When MgZnO2 [P4/mmm] (-4.5% uniaxial strain along [100], other dimensions held) is calculated with PBE+D3, the elastic strain energy is 20.24 meV per atom and the σ_uniaxial (tensile > 0) is -15.58 GPa.

When Sc₂AlGaSiO₈ [Cm] (-1% biaxial strain in the (010) plane) is calculated with DFT-PBEsol, the elastic strain energy is 2.257 meV per atom and the average in-plane stress (tensile positive) is -3.532 GPa.

When Ge3Si3N8 [Cc] (-1% biaxial strain in the (100) plane) is calculated with DFT-PBE, the elastic strain energy is 2.737 meV per atom and the average in-plane stress (tensile positive) is -3.777 GPa.

We ran PBE+D3(BJ) on Al4TeSeS2 [P3m1] (+3% uniaxial strain along [11-20]) and found that its elastic strain energy is 5.267 meV per atom and its σ_uniaxial (tensile > 0) is 2.363 GPa.

When Mo₆NiRh [Pm3̄] (-1% biaxial strain in the (110) plane) is calculated with PET-OMAD-S (machine-learned potential), the elastic strain energy is 3.474 meV per atom and the average in-plane stress (tensile positive) is -3.873 GPa.

When RuO2 [P42/mnm] (-2.4% biaxial strain in the (001) plane) is calculated with DFT-PBEsol (remark: doubtful), the elastic strain energy is 16.84 meV per atom.

We ran rev-vdW-DF2 on Cd₂PI [P3m1] (-0.8% biaxial strain in the (0001) plane) and found that its elastic strain energy is 1.404 meV per atom and its average in-plane stress (tensile positive) is -0.744 GPa.

We ran DFT (LDA) on Pb₅SSeTe₃ [I4mm] (+0.8% uniaxial strain along [001]) and found that its elastic strain energy is 0.561 meV per atom and its σ_uniaxial (tensile > 0) is 0.690 GPa.

When Sr3SnTi2O9 [Cmmm] (+0.8% biaxial strain in the (001) plane) is calculated with MACE-MPA-0 (machine-learned potential), the elastic strain energy is 1.659 meV per atom and the average in-plane stress (tensile positive) is 2.558 GPa.

When Mn₂TeSe [R3̄m] (+4.5% shear strain between [11-20] and [0001]) is calculated with MACE-MPA-0 (machine-learned potential), the elastic strain energy is 4.391 meV per atom and the shearing stress is 1.420 GPa.

We ran GFN1-xTB (tight binding) on Al₄GaP₄Sb [Cm] (-3% biaxial strain in the (001) plane) and found that its elastic strain energy is 13.99 meV per atom and its average in-plane stress (tensile positive) is -3.493 GPa.

We ran MACE-MPA-0 (machine-learned potential) on TiVO4 [I-4m2] (-1.5% biaxial strain in the (001) plane) and found that its elastic strain energy is 3.491 meV per atom and its average in-plane stress (tensile positive) is -3.116 GPa.

When NaCuH₂S₂ [Pccm] (-0.5% biaxial strain in the (010) plane) is calculated with PET-OMat-S+D3(BJ) (machine-learned potential) (remark: doubtful: it relaxed to a cell whose proportions differ from the given one's by over 8%), the elastic strain energy is 0.081 meV per atom and the average in-plane stress (tensile positive) is -0.179 GPa.

We ran DFT-PBE on GeSiO₄ [Cmmm] (+1.6% biaxial strain in the (001) plane) and found that its elastic strain energy is 4.827 meV per atom and its average in-plane stress (tensile positive) is 5.562 GPa.

We ran DFT-PBEsol on Al5As4Sb [I-4m2] (+1% biaxial strain in the (001) plane, other dimensions held) and found that its elastic strain energy is 2.169 meV per atom and its average in-plane stress (tensile positive) is 1.464 GPa.

When SrPbTi₂O₆ [Fm3̄m] (+1% biaxial strain in the (001) plane) is calculated with DFT-PBEsol, the elastic strain energy is 2.415 meV per atom and the average in-plane stress (tensile positive) is 3.503 GPa.

We ran CHGNet 0.3.0 (machine-learned potential) on ZrMoP [P6̄2m] (-1.6% biaxial strain in the (0001) plane) and found that its elastic strain energy is 4.089 meV per atom and its average in-plane stress (tensile positive) is -2.203 GPa.

When K₂AgBi [Cmcm] (+1.5% uniaxial strain along [100], other dimensions held) is calculated with PET-OMAD-S (machine-learned potential), the elastic strain energy is 0.786 meV per atom and the σ_uniaxial (tensile > 0) is 0.469 GPa.

We ran CHGNet 0.3.0 (machine-learned potential) on Sr₂Pb₂ZrSnTi₂O₁₂ [I4mm] (-3% biaxial strain in the (110) plane) and found that its elastic strain energy is 18.41 meV per atom and its average in-plane stress (tensile positive) is -8.002 GPa.

We ran PET-OMAD-S (machine-learned potential) on cubic WO₃ (-0.5% uniaxial strain along [110]) and found that its elastic strain energy is 0.242 meV per atom and its σ_uniaxial (tensile > 0) is -1.112 GPa.

We ran DFT (LDA) on MgCd2HgTe4 [Pm] (+2.25% shear strain between [010] and [100]) and found that its elastic strain energy is 0.838 meV per atom and its shearing stress is 0.362 GPa.

When GeSc2Te4 [I-4m2] (+0.8% biaxial strain in the (001) plane) is calculated with MACE-MPA-0 (machine-learned potential), the elastic strain energy is 1.278 meV per atom and the average in-plane stress (tensile positive) is 0.844 GPa.

When BaSb₂ [P2₁/m] (+1.5% uniaxial strain along [010]) is calculated with PET-MAD-S 1.6 (machine-learned potential), the elastic strain energy is 1.038 meV per atom and the σ_uniaxial (tensile > 0) is 0.612 GPa.

When AlPO₄ [I4̄] (+1.2% uniaxial strain along [110]) is calculated with AM05, the elastic strain energy is 0.236 meV per atom and the σ_uniaxial (tensile > 0) is 0.467 GPa.